First-principles data

orthorhombic magnesium heptaboride (space group Imma, No. 74), Na_i
functional: DFT (r2SCAN)
remark: with one Mg atom pushed out of its site, may include the filling of a band
voltage for one added Na atom: -3.24 V

cubic Al2Fe21B6 (space group Fm-3m, No. 225), O_i
functional: DFT (r2SCAN)
binding energy of one added O atom: 1.69 eV
volume that one added O atom takes up: 8.9 Å³
change of the cell's net moment with one O atom added: 2.04 μB